First-principles data

DFT-PBEsol gives monoclinic Pb5STe4 in C2/m a volume of 31.7 Å³/atom.
CAM-B3LYP predicts that orthorhombic In6Ga2As4SbP3 in Fmm2 (remark: doubtful: it includes the strain energy of another functional's geometry) has an energy of mixing from In3GaAs2Sb2 and In3GaAs2P2 in the Pmm2 structure of 6.152 meV/atom.
DFT-r2SCAN gives the (101) surface of tetragonal Hf4GeSi in P4/mcc (10.2 Å film) a surface energy of 2.23 J/m2.
TM predicts that AuSn in Pnma has a density of states within about 0.2 eV of the Fermi level of 0.455 states/eV per atom.